Calculated properties

Within DFT-PBEsol, ordered Mg0.25Cd0.75S (P21/m) is found to have an energy of formation of -0.76 eV per atom.
wurtzite AlAs (P63mc) (uniaxial strain ε = +1% along [0001]) was studied in DFT-PBEsol, where its mean transverse strain equals -0.199 %.
Within DFT (r2SCAN), NiPt5Cu4 (P4/mmm) is found to have a density of states within about 0.2 eV of the Fermi level of 0.794 states/eV per atom, a spin polarisation near the Fermi level of -23.28 %, a shear modulus (Hill average) of 73.85 GPa, a Young's modulus (Hill average) of 199.1 GPa, an elastic constant C11 of 341.2 GPa and an elastic constant C12 of 150.3 GPa.
Within DFT-PBEsol, MoMg2O5 (Cmcm) is found to have a calculated smallest direct gap of 2.103 eV.